Computed values

Crystal & Symmetry & System & Theory & Remark & Highest zone-center phonon [cm⁻¹] \\
\hline
Ta2O5 & Cmmm & at 6 GPa & DFT-PBEsol & without LO-TO splitting & 898 \\
Cs3Rb5Se4 & Pm & - & PET-OMAD-S (machine-learned potential) & without LO-TO splitting & 117 \\
SSe2TeTi2 & P3m1 & - & rVV10 & without LO-TO splitting & 321 \\
Al6Ba2CuZn & R-3m & - & PET-OMat-S (machine-learned potential) & without LO-TO splitting & 401 \\